Simulation summary

At the TM level, WNi3(0001) (P6_3/mmc) (8.4 Å thin film) shows a work function φ of 5.22 eV.

According to r2SCAN, PdAuAgIn (I-4m2) has an elastic stiffness c33 of 146.1 GPa, an elastic stiffness c44 of 51.04 GPa and a Poisson's ratio (Hill) of 0.408.